First-principles data

Calculations on substitutional S at the Ir site of the Σ5 (310)[001] symmetric tilt grain boundary in CsCl-type IrAl (solute coverage of one atom per 0.85 nm²) with r2SCAN meta-GGA (remark: not checked against measurements; the solute relaxes over 1 Å off that site) yield a min E$_{seg}$ vs. substitutional solute in bulk IrAl (E$_{seg}$ < 0: segregation favored) of -2.12 eV.